First-principles data

crystal  space group  theory  bulk modulus [GPa]
tetragonal Al₂LaLuO₆  P4/mmm  SevenNet-0 (machine-learned potential)  198